First-principles data

1. Si at the Σ3 (112)[1-10] symmetric tilt grain boundary in fcc Ir, one solute atom per 0.72 nm²: DFT-PBEsol (remark: the same calculation in r2SCAN missed its lab check) segregation energy at the most stable site, relative to a substitutional site in bulk Ir (negative = favorable segregation) -0.51 eV